Calculations on a surface Ga atom (bonded to 3 N, and to O of the adsorbate; level with the adsorbate-free surface's top heavy atom) beside intact adsorbed O3 on clean GaN(10-10) slab (surface concentration Γ = 1.01 nm⁻²) with HSE06 ΔSCF on r²SCAN+rVV10 geometries (remark: its lab check passed, but had no case like this; its calibration, in a metal, may not carry over; at best metastable, as a reacted form is lower) yield an E_B(Ga 2p3/2) (adsorbate-free surface E_vac = 0, calibrated to one experimental line) of 1122.02 eV.

Calculations on a surface Ga atom (bonded to 3 O, and to Cl of the adsorbate; 0.1 Å below the adsorbate-free surface's top heavy atom; Ga-O 1.76 to 1.87 Å, Ga-adsorbate Cl 2.41 Å; one of 2 alike) beside reacted SiHCl3 (split into Cl2HSi (on Ga and O) and Cl (on Ga)) on bare β-Ga2O3(010) (coverage 0.73 per nm²) with r²SCAN ΔSCF on r²SCAN+rVV10 geometries (remark: its lab check passed, but had no case like this; the surface is metastable, as it has a lower form; its calibration, in a metal, may not carry over; other products may be lower) yield an E_B(Ga 2p3/2) (adsorbate-free surface E_vac = 0, calibrated to one experimental line) of 1123.29 eV.